{"compound": "Fe3Al", "space_group": "Fm-3m", "system": "+2.4% biaxial strain in the (111) plane", "method": "r2SCAN meta-GGA", "lattice parameter a [Å]": 5.852, "density ρ [g/cm³]": 6.454, "average nearest-neighbor distance [Å]": 2.464, "shortest center-to-vertex distance in the Fe coordination polyhedron [Å]": 2.460, "first-shell Fe bond distance (max.) [Å]": 2.558, "out-of-plane strain normal to (111) [%]": -1.556, "experiment": "unstrained Fe3Al (BiF3 type (D03), Fm-3m): a = 5.792 Å; unstrained Fe3Al (Fm-3m): density 6.7 g/cm³"}